[PBEsol] GeSn3Si2N8 (C2), +1.5% biaxial strain in the (001) plane, other dimensions held: mean nearest-neighbor separation = 1.826 angstrom, shortest center-to-vertex distance in the Sn coordination polyhedron = 2.024 angstrom, longest Sn–neighbour distance in the first coordination sphere = 2.080 angstrom
[PBE] In2SSe, two-dimensional crystal, biaxial in-plane strain ε = +1%: mean nearest-neighbor separation = 2.621 angstrom, vertical height h between the lowest and highest atoms = 5.232 angstrom, shortest center-to-vertex distance in the In coordination polyhedron = 2.578 angstrom, longest In–neighbour distance in the first coordination sphere = 2.819 angstrom
[PBEsol] cubic Na3S4Sb, applied [001]–[110] shear of +6.75%: mean nearest-neighbor separation = 2.547 angstrom, shortest center-to-vertex distance in the Na coordination polyhedron = 2.856 angstrom, longest Na–neighbour distance in the first coordination sphere = 3.002 angstrom
[PBE] Se2SnTe2Zr, two-dimensional crystal: mean nearest-neighbor separation = 2.770 angstrom, vertical height h between the lowest and highest atoms = 3.446 angstrom, unit cell dimension a = 3.892 angstrom, unit cell dimension b = 7.061 angstrom, mean distance d_avg of the 6 nearest atoms from the Zr site = 2.820 angstrom
[rev-vdW-DF2] MnNiAs2S6 (C2), on the lattice of MnNiP2S6: mean nearest-neighbor separation = 2.285 angstrom, mean distance d_avg of the 4 nearest atoms from the As site = 2.417 angstrom
[PBE+D3(BJ)] GaInS2 (P3m1), using the InGaSe2 cell parameters: mean nearest-neighbor separation = 2.494 angstrom, mean distance d_avg of the 3 nearest atoms from the S site = 2.494 angstrom
[PBE] CoNi2Si6 (I4/mmm), applied [001]–[100] shear of +6.75%: mean nearest-neighbor separation = 2.297 angstrom, shortest center-to-vertex distance in the Co coordination polyhedron = 2.286 angstrom, longest Co–neighbour distance in the first coordination sphere = 2.355 angstrom
[PBE] Ir3VO8 (Cmmm), on the lattice of Nb3VO8: mean nearest-neighbor separation = 1.993 angstrom, mean distance d_avg of the 6 nearest atoms from the Ir site = 2.050 angstrom
[r2SCAN] antifluorite GeMg2 (Fm-3m), using the Mg2Si cell parameters: mean nearest-neighbor separation = 2.745 angstrom, mean distance d_avg of the 8 nearest atoms from the Ge site = 2.745 angstrom
[PBEsol] BaPbSn2O6 (I4mm), on the lattice of BaPbTi2O6: mean nearest-neighbor separation = 2.120 angstrom, mean distance d_avg of the 5 nearest atoms from the Sn site = 1.979 angstrom
[r2SCAN] CoF6Ti (Fm-3m), under biaxial strain of -4.5% in the (001) plane, other dimensions fixed (remark: not the ground state): mean nearest-neighbor separation = 1.835 angstrom, shortest center-to-vertex distance in the Ti coordination polyhedron = 1.821 angstrom, longest Ti–neighbour distance in the first coordination sphere = 1.851 angstrom
[PBE] GaInN2 (P3m1), applied [11-20]–[1-100] shear of +4.5%: mean nearest-neighbor separation = 2.025 angstrom, shortest center-to-vertex distance in the N coordination polyhedron = 1.947 angstrom, longest N–neighbour distance in the first coordination sphere = 2.200 angstrom
[PBEsol] Se4SiSn, two-dimensional crystal: mean nearest-neighbor separation = 2.518 angstrom, vertical height h between the lowest and highest atoms = 3.070 angstrom, unit cell dimension a = 3.617 angstrom, unit cell dimension b = 6.357 angstrom, mean distance d_avg of the 6 nearest atoms from the Si site = 2.498 angstrom
[PBEsol] GeTe, two-dimensional crystal, biaxial in-plane strain ε = +3%: mean nearest-neighbor separation = 2.694 angstrom, vertical height h between the lowest and highest atoms = 2.948 angstrom, shortest center-to-vertex distance in the Ge coordination polyhedron = 2.694 angstrom, longest Ge–neighbour distance in the first coordination sphere = 3.281 angstrom
[PBEsol] Ge4SSeTe2 (Pm), -1.5% biaxial strain in the (010) plane, other dimensions held: mean nearest-neighbor separation = 2.652 angstrom, shortest center-to-vertex distance in the Se coordination polyhedron = 2.628 angstrom, longest Se–neighbour distance in the first coordination sphere = 3.084 angstrom
[PBEsol] Mo3TaTi2 (Cmmm), under biaxial strain of +2% in the (001) plane, other dimensions fixed: mean nearest-neighbor separation = 2.686 angstrom, shortest center-to-vertex distance in the Mo coordination polyhedron = 2.660 angstrom, longest Mo–neighbour distance in the first coordination sphere = 3.240 angstrom
[PBEsol] CHf4N3 (R-3m), uniaxially strained by +3% along [0001], zero transverse strain: mean nearest-neighbor separation = 2.270 angstrom, shortest center-to-vertex distance in the N coordination polyhedron = 2.270 angstrom, longest N–neighbour distance in the first coordination sphere = 2.325 angstrom
[PBEsol] CaLi2 (I4/mmm) (remark: doubtful): mean nearest-neighbor separation = 3.151 angstrom, c-axis lattice parameter = 11.36 angstrom, mean distance d_avg of the 13 nearest atoms from the Li site = 3.423 angstrom
[PBEsol] Mn4N (Pm-3m), under biaxial strain of +2.4% in the (111) plane, other dimensions fixed (remark: doubtful): mean nearest-neighbor separation = 2.023 angstrom, shortest center-to-vertex distance in the Mn coordination polyhedron = 1.872 angstrom, longest Mn–neighbour distance in the first coordination sphere = 2.668 angstrom
[PBE] Si2TiZr (P2_1/m), under biaxial strain of +1% in the (100) plane, other dimensions fixed: mean nearest-neighbor separation = 2.566 angstrom, shortest center-to-vertex distance in the Ti coordination polyhedron = 2.634 angstrom, longest Ti–neighbour distance in the first coordination sphere = 2.875 angstrom
[PBE] NbPdS6Ta, two-dimensional crystal, uniaxial strain of +6% parallel to the shortest primitive vector, no Poisson relaxation: mean nearest-neighbor separation = 2.430 angstrom, vertical height h between the lowest and highest atoms = 3.596 angstrom, shortest center-to-vertex distance in the S coordination polyhedron = 2.342 angstrom, longest S–neighbour distance in the first coordination sphere = 2.615 angstrom
[PBE+D3(BJ)] MoS2Se2W (Cm), applied [010]–[001] shear of +1.2%: mean nearest-neighbor separation = 2.442 angstrom, shortest center-to-vertex distance in the S coordination polyhedron = 2.400 angstrom, longest S–neighbour distance in the first coordination sphere = 2.415 angstrom
[r2SCAN] Al3C3Lu (P6_3/mmc), using the ScAl3C3 cell parameters: mean nearest-neighbor separation = 2.051 angstrom, mean distance d_avg of the 6 nearest atoms from the Lu site = 2.460 angstrom
[PBE+D3(BJ)] Al2SSe (P-6m2), using the Ga2SeS cell parameters: mean nearest-neighbor separation = 2.399 angstrom, mean distance d_avg of the 4 nearest atoms from the Al site = 2.439 angstrom